crystal & symmetry & functional & atomic volume [Å3/atom] \\
\hline
InPd3Sn2 & P6/mmm & r2SCAN-L & 20.8 \\